DFT results

At the r2SCAN+rVV10 level, an MFM capacitor at V = 0 (film: Pca21 HfO2 (001), both electrodes: Mo (110)) (8 cation planes thick, bcc Mo strained to fit the film, abrupt single-domain model, polarization counted from cubic fluorite, with 1/2 N added for each outermost cation at its top interface, polarized toward the top interface, at the interface that the polarization points toward) (remark: not checked against measurements) shows a greatest height of the film's O beyond its outermost cations of 1.14 Å.